Computed values

Compound, Space group, Functional, Result
ScMnNi, Imma, r2SCAN meta-GGA, crystal density 5.85 g/cm^3; decomposition energy (negative if stable) -19 meV atom⁻¹; E_coh per atom 4.32 eV/atom; DOS(EF) 0.57 per eV per atom
beta-Ti3Au, Pm-3n, r2SCAN meta-GGA, largest site-resolved magnetic moment 0.29 Bohr magnetons; volume magnetization μ0M 0.00 T; abs((N_↑ − N_↓)/(N_↑ + N_↓)) at EF 0.00 %; E(lowest non-FM order) − E(FM) -4 meV per magnetic atom